- ordered In$_{0.125}$Al$_{0.875}$N (#8), Re at the Al position, ordered alloy, Wyckoff position 4b, coordinated by 4 N at an average distance of 1.90 Å: HSE06 shortest Re–N separation, defect charge +1 1.93 Å, off-center displacement of Re (charge state +1) 0.24 Å, shortest Re–N separation, defect charge 0 2.00 Å, off-center displacement of Re (charge state 0) 0.34 Å, shortest Re–N separation, defect charge -1 2.09 Å, off-center displacement of Re (charge state -1) 0.21 Å
- Al$_{7}$BN$_{8}$ (#8), Re at the B position, ordered phase of the alloy: HSE06 shortest Re–N separation, defect charge +1 1.93 Å, off-center displacement of Re (charge state +1) 0.38 Å, shortest Re–N separation, defect charge 0 2.02 Å, off-center displacement of Re (charge state 0) 0.45 Å, shortest Re–N separation, defect charge -1 2.10 Å, off-center displacement of Re (charge state -1) 0.40 Å